Simulation summary

crystal & space group & system & functional & remark & result \\
\hline
Fe3Zn & Fm-3m & - & r²SCAN & - & electronic density of states near the Fermi level (within about 0.2 eV) 0.471 states/eV per atom; avg. Fermi velocity v_F 4.461 10⁵ m/s; spin polarization near the Fermi level -34.40 %; largest atomic spin magnetic moment 2.839 μB \\
IrRu8 & I4/mmm & - & PBEsol & - & electronic density of states near the Fermi level (within about 0.2 eV) 1.028 states/eV per atom \\
Hf2SnO & Fdd2 & - & HSE06 & - & electronic density of states near the Fermi level (within about 0.2 eV) 0.181 states/eV per atom \\
Zr3Pd4In2 & P-3m1 & at 3 GPa & r²SCAN & - & electronic density of states near the Fermi level (within about 0.2 eV) 0.491 states/eV per atom \\
RuSiO4 & Cmmm & - & BEEF-vdW & - & electronic density of states near the Fermi level (within about 0.2 eV) 0.427 states/eV per atom; G_Hill 127.3 GPa; aggregate Young's modulus Y (VRH) 326.3 GPa; ν (Hill average) 0.282; longitudinal wave velocity of the polycrystalline aggregate 8.592 km s⁻¹; polycrystalline transverse sound velocity 4.737 km s⁻¹ \\
HfPd2Cu & P4/mmm & - & LAK & - & electronic density of states near the Fermi level (within about 0.2 eV) 0.767 states/eV per atom; avg. Fermi velocity v_F 3.027 10⁵ m/s \\
IrPd8 & I4/mmm & on the lattice of IrFe8 & HSE06 & doubtful: it relaxed to a cell whose proportions differ from the given one's by over 8% & electronic density of states near the Fermi level (within about 0.2 eV) 0.991 states/eV per atom \\
Mg2WMo & P4mm & - & r²SCAN & - & electronic density of states near the Fermi level (within about 0.2 eV) 0.658 states/eV per atom; avg. Fermi velocity v_F 3.692 10⁵ m/s \\
CoPt6In & P4/mmm & +1% biaxial strain in the (001) plane, other dimensions held & PBEsol & not the ground state & electronic density of states near the Fermi level (within about 0.2 eV) 1.185 states/eV per atom; spin polarization near the Fermi level -24.69 %; largest atomic spin magnetic moment 2.100 μB; spin-orbit-induced magnetic anisotropy energy (positive for an easy axis) 0.026 meV/atom; K_u 0.275 MJ/m³; orbital moment m_orb of the most strongly magnetic element 0.023 μB \\
Nb6InGa & Pm-3 & - & PBEsol & doubtful: the cell's symmetry or starting geometry may have kept it from a lower structure & electronic density of states near the Fermi level (within about 0.2 eV) 1.433 states/eV per atom \\
VNbCN & C2/m & at 12 GPa & r²SCAN & - & electronic density of states near the Fermi level (within about 0.2 eV) 0.350 states/eV per atom \\
MgLaNi2As2 & P-3m1 & - & mBEEF & - & electronic density of states near the Fermi level (within about 0.2 eV) 0.465 states/eV per atom \\
rock-salt titanium monoxide & - & - & LDA & - & electronic density of states near the Fermi level (within about 0.2 eV) 0.627 states/eV per atom; avg. Fermi velocity v_F 5.788 10⁵ m/s \\
Sc3Te4 & C2/m & - & SCAN & - & electronic density of states near the Fermi level (within about 0.2 eV) 0.495 states/eV per atom \\
La3BiSe2 & P-3m1 & +1% biaxial strain in the (0001) plane & r²SCAN & - & electronic density of states near the Fermi level (within about 0.2 eV) 0.493 states/eV per atom; strain energy 1.742 meV/atom; mean biaxial stress (tension positive) 0.886 GPa \\
Y2N & P63mc & - & PBEsol & - & electronic density of states near the Fermi level (within about 0.2 eV) 1.033 states/eV per atom \\